Calculated properties

transition-state theory on rev-vdW-DF2//r2SCAN+rVV10 gives the etch step (*O)Si(OH)3 + H2O(g) → *OH + Si(OH)4(g) (H2O breaking the last Si-O back bond, with a neighbouring group of the surface as the proton's relay; once the site has reacted with 2 H2O) on α-quartz SiO2(10-10) surface with 7.6 vicinal Si-OH groups per nm² (lateral cell size: 1.31 nm²) (remark: r2SCAN+rVV10 missed its lab check on barriers) a log₁₀ of the barrier-crossing rate (s⁻¹ per free site) from the gas phase at 250 °C and 1 Torr of -9.6, a log₁₀ of the barrier-crossing rate (s⁻¹ per free site) from the gas phase at 600 °C and 1 Torr of -5.3, a log base 10 of the per-second reaction rate constant of the adsorbed species at 25 °C of -18.2, a log base 10 of the per-second reaction rate constant of the adsorbed species at 250 °C of -5.1 and a log base 10 of the per-second reaction rate constant of the adsorbed species at 600 °C of 1.9.
transition-state theory on rev-vdW-DF2//r2SCAN+rVV10 gives the reaction GeH3SiH3(g) + H* → GeH3* + SiH4(g) (exchange with a surface group; the molecule's Ge atom gives one of its own H atoms to the leaving group, and takes the surface's) at a surface Ge atom on H-covered Ge(110) (1.36 nm² simulation cell) (remark: not checked against measurements) a log10 r (r in s⁻¹ per free site), from the gas phase at 1 Torr and 300 °C of -7.5, a log10 r (r in s⁻¹ per free site), from the gas phase at 1 Torr and 400 °C of -6.0, a log10 r (r in s⁻¹ per free site), from the gas phase at 1 Torr and 500 °C of -4.8, a log10[k(300 °C)/s⁻¹], starting from the adsorbed state of 1.3, a log10[k(400 °C)/s⁻¹], starting from the adsorbed state of 3.0 and a log10[k(500 °C)/s⁻¹], starting from the adsorbed state of 4.3.
transition-state theory on rev-vdW-DF2//r2SCAN+rVV10 gives the reaction B-N-H* + SiH2Cl2 → B-N-SiH2Cl* + HCl (next cycle's ligand exchange; following N-H* + BCl3 → N-BCl2* + HCl and then N-BCl2* + NH3 → N-BCl(NH2)* + HCl and then N-BCl(NH2)* + NH3 → N-B(NH2)2* + HCl; the grafted B is bonded to one NH of the surface) on β-Si3N4(0001) functionalized with 6.0 NH2 and 6.0 NH per square nanometer (computational cell spanning 1.50 nm^2) (remark: r2SCAN+rVV10 missed its lab check on barriers; the products lie above the transition state) a log10 of the barrier-crossing rate in s⁻¹ per vacant site from the gas phase at 100 °C and 1 Torr of 2.0, a log10 of the barrier-crossing rate in s⁻¹ per vacant site from the gas phase at 200 °C and 1 Torr of 1.7, a log10 of the barrier-crossing rate in s⁻¹ per vacant site from the gas phase at 300 °C and 1 Torr of 1.6, a log10 of the barrier-crossing rate in s⁻¹ per vacant site from the gas phase at 400 °C and 1 Torr of 1.5, a base-10 log of the elementary-step rate constant, in s⁻¹, from the adsorbed initial state at 100 °C of 6.5 and a base-10 log of the elementary-step rate constant, in s⁻¹, from the adsorbed initial state at 200 °C of 7.8.
transition-state theory on r2SCAN+rVV10 gives the etch step (*Si)(*SiH)2Si(OCH3) + HCl(g) → (*Si)(*SiH)SiCl(OCH3) + *SiH2 (HCl breaking the Si-Si chain bond) on Si(110):H (1 H per top Si) (lateral cell size: 1.25 nm²) (remark: this method missed its lab check on barriers) a log₁₀ of the barrier-crossing rate (s⁻¹ per free site) from the gas phase at 25 °C and 1 Torr of -19.2, a log₁₀ of the barrier-crossing rate (s⁻¹ per free site) from the gas phase at 250 °C and 1 Torr of -9.7, a log₁₀ of the barrier-crossing rate (s⁻¹ per free site) from the gas phase at 600 °C and 1 Torr of -4.5, a log base 10 of the per-second reaction rate constant of the adsorbed species at 25 °C of -13.0 and a log base 10 of the per-second reaction rate constant of the adsorbed species at 250 °C of -2.0.
transition-state theory on rev-vdW-DF2//r2SCAN+rVV10 predicts that the reaction O-H* + SiF4 → O-SiF3* + HF (first ligand exchange) on hydroxylated α-Al2O3(0001) with 15.3 bridging OH per nm² (computational cell spanning 1.37 nm^2) (remark: r2SCAN+rVV10 missed its lab check on barriers; a lower path may exist; the products lie above the transition state) has a log10 of the barrier-crossing rate in s⁻¹ per vacant site from the gas phase at 400 °C and 1 Torr of 4.5, a base-10 log of the elementary-step rate constant, in s⁻¹, from the adsorbed initial state at 100 °C of 8.7, a base-10 log of the elementary-step rate constant, in s⁻¹, from the adsorbed initial state at 200 °C of 9.6, a base-10 log of the elementary-step rate constant, in s⁻¹, from the adsorbed initial state at 300 °C of 10.1 and a base-10 log of the elementary-step rate constant, in s⁻¹, from the adsorbed initial state at 400 °C of 10.5.
transition-state theory on HSE06-D3(BJ)//r2SCAN+rVV10 predicts that the etch step NF3(g) → 3 F (each on 1 Ga) + N (on 1 N), which frees N2, with the surface's Ga-N formed, and Ga-N and Ga-N parted (NF3 breaking its N-F bond) on unpassivated GaN(10-10) surface (lateral cell size: 0.99 nm²) (remark: not checked against measurements) has a log₁₀ of the barrier-crossing rate (s⁻¹ per free site) from the gas phase at 25 °C and 1 Torr of 0.2, a log₁₀ of the barrier-crossing rate (s⁻¹ per free site) from the gas phase at 250 °C and 1 Torr of 1.1, a log₁₀ of the barrier-crossing rate (s⁻¹ per free site) from the gas phase at 600 °C and 1 Torr of 1.9, a log base 10 of the per-second reaction rate constant of the adsorbed species at 25 °C of 6.7, a log base 10 of the per-second reaction rate constant of the adsorbed species at 250 °C of 9.4 and a log base 10 of the per-second reaction rate constant of the adsorbed species at 600 °C of 11.0.
transition-state theory on HSE06-D3(BJ)//r2SCAN+rVV10 gives the reaction GaCl(g) + H* → GaHCl* (insertion in a surface bond) at a surface N atom on H-covered AlN(000-1) (H on three top atoms in four, 1.00 nm² cell) (remark: not checked against measurements) a log10 of the barrier-crossing rate in s⁻¹ per vacant site from the gas phase at 1100 °C and 1 Torr of 1.9, a log10 of the barrier-crossing rate in s⁻¹ per vacant site from the gas phase at 1350 °C and 1 Torr of 2.1, a log10 of the barrier-crossing rate in s⁻¹ per vacant site from the gas phase at 1600 °C and 1 Torr of 2.3, a base-10 log of the elementary-step rate constant, in s⁻¹, from the adsorbed initial state at 1100 °C of 6.5, a base-10 log of the elementary-step rate constant, in s⁻¹, from the adsorbed initial state at 1350 °C of 7.5 and a base-10 log of the elementary-step rate constant, in s⁻¹, from the adsorbed initial state at 1600 °C of 8.2.
transition-state theory on HSE06-D3(BJ)//r2SCAN+rVV10 gives the reaction O-SiH(NMe2)2* + H2O → O-SiH(NMe2)(OH)* + HNMe2 (co-reactant's ligand exchange; following O-H* + SiH(NMe2)3 → O-SiH(NMe2)2* + HNMe2; the grafted Si is bonded to one O of the surface) on OH-terminated amorphous InGaZnO4 (6.9 OH nm⁻²) (computational cell spanning 1.16 nm^2) (remark: r2SCAN+rVV10 missed its lab check on barriers; a higher saddle may lie on the way; one patch of a glass that a learned potential made) a log10 of the barrier-crossing rate in s⁻¹ per vacant site from the gas phase at 100 °C and 1 Torr of 0.1, a log10 of the barrier-crossing rate in s⁻¹ per vacant site from the gas phase at 200 °C and 1 Torr of 0.5, a log10 of the barrier-crossing rate in s⁻¹ per vacant site from the gas phase at 300 °C and 1 Torr of 0.7, a log10 of the barrier-crossing rate in s⁻¹ per vacant site from the gas phase at 400 °C and 1 Torr of 0.9, a base-10 log of the elementary-step rate constant, in s⁻¹, from the adsorbed initial state at 100 °C of 1.7 and a base-10 log of the elementary-step rate constant, in s⁻¹, from the adsorbed initial state at 200 °C of 4.0.
transition-state theory on rev-vdW-DF2//r2SCAN+rVV10 gives the ligand transfer F* + B(CH3)3 → CH3* + BF(CH3)2, which hands CH3 to a top Al atom (originally bonded to 5 F) on (11-20) surface of α-AlF3 (in-plane supercell area: 1.39 nm2) (remark: r2SCAN+rVV10 missed its lab check on barriers; the products lie above the transition state) a log10 r (r in s⁻¹ per free site) from the gas phase at 1 Torr, 150 °C of 0.5, a log10 r (r in s⁻¹ per free site) from the gas phase at 1 Torr, 250 °C of 0.4, a log10 r (r in s⁻¹ per free site) from the gas phase at 1 Torr, 350 °C of 0.3, a log10 of the kinetic constant in s⁻¹ for the adsorbed molecule passing over the barrier at 150 °C of 9.7, a log10 of the kinetic constant in s⁻¹ for the adsorbed molecule passing over the barrier at 250 °C of 10.6 and a log10 of the kinetic constant in s⁻¹ for the adsorbed molecule passing over the barrier at 350 °C of 11.2.
transition-state theory on RPBE//r2SCAN+rVV10 gives the reaction O-SiH2(NEt2)* + H2O → O-SiH2(OH)* + HNEt2 (co-reactant's ligand exchange; following O-H* + SiH2(NEt2)2 → O-SiH2(NEt2)* + HNEt2; the grafted Si is bonded to one O of the surface) on hydroxylated monoclinic HfO2(-111), with 2.3 terminal OH and 2.3 bridging OH per nm² (1.31 nm² cell) (remark: r2SCAN+rVV10 missed its lab check on barriers; a higher saddle may lie on the way; the barrier may be largely the molecule's release from another site; this method's largest rise lies between other states) a log10 r (r in s⁻¹ per free site), from the gas phase at 1 Torr and 300 °C of 2.8, a log10 r (r in s⁻¹ per free site), from the gas phase at 1 Torr and 400 °C of 2.7, a log10[k(100 °C)/s⁻¹], starting from the adsorbed state of 9.8, a log10[k(200 °C)/s⁻¹], starting from the adsorbed state of 10.5, a log10[k(300 °C)/s⁻¹], starting from the adsorbed state of 11.0 and a log10[k(400 °C)/s⁻¹], starting from the adsorbed state of 11.4.
transition-state theory on RPBE//r2SCAN+rVV10 gives the etch step H2O2(g) → H2O (near the surface, with no covalent bond to it) + O (on a further Si and a further Si), with the surface's Si-Si parted (the first reaction of H2O2 near the Si-Ge back bond of (*Ge)2(*GeH)SiH) on hydrogen-passivated Si0.5Ge0.5(100)-2×1 surface with a single H bonded to every dimer atom (near the site: one Ge that starts bonded to Si at 2.39, Si at 2.40, Si at 2.44 and Ge at 2.45 Å, 1.22 nm² cell) (remark: r2SCAN+rVV10 missed its lab check on barriers; another bond may react more easily; one random arrangement of the alloy) a log₁₀ of the barrier-crossing rate (s⁻¹ per free site) from the gas phase at 25 °C and 1 Torr of -14.3, a log₁₀ of the barrier-crossing rate (s⁻¹ per free site) from the gas phase at 250 °C and 1 Torr of -7.3 and a log₁₀ of the barrier-crossing rate (s⁻¹ per free site) from the gas phase at 600 °C and 1 Torr of -3.4.
transition-state theory on RPBE//r2SCAN+rVV10 gives the etch step (*Si)3CH + CF3(g) → (*Si)3C• + CHF3(g) (CF3• taking H) on 4H-SiC(000-1), with one H on each top C atom (0.98 nm² cell) (remark: r2SCAN+rVV10 missed its lab check on barriers; on the hexagonally stacked one of this polytype's two terraces; semilocal DFT tends to lower or remove radicals' barriers) a log₁₀ of the barrier-crossing rate (s⁻¹ per free site) from the gas phase at 25 °C and 1 Torr of -1.1, a log₁₀ of the barrier-crossing rate (s⁻¹ per free site) from the gas phase at 250 °C and 1 Torr of 0.5 and a log₁₀ of the barrier-crossing rate (s⁻¹ per free site) from the gas phase at 600 °C and 1 Torr of 1.5.